Q: What does PET-OMAD-S (machine-learned potential) give for an ultrathin sheet of In6TeS5 (remark: doubtful: the cell and its end members may not have kept one structure)?
A: The ΔE_mix vs. isostructural 2D InTe and 2D InS is 6.766 meV/atom.

Q: What does RPBE give for an ultrathin sheet of In6Te5S (remark: doubtful: it includes the strain energy of another functional's geometry)?
A: The ΔE_mix vs. isostructural 2D InTe and 2D InS is 8.641 meV/atom.

Task: estimate the CHGNet 0.3.0 (machine-learned potential) result for an ultrathin sheet of In4TeS3.
Answer: ΔE_mix vs. isostructural 2D InTe and 2D InS 5.764 meV/atom

Task: estimate the DFT-r2SCAN result for an ultrathin sheet of In2TeS (remark: doubtful: it includes the strain energy of another functional's geometry).
Answer: ΔE_mix vs. isostructural 2D InTe and 2D InS 13.25 meV/atom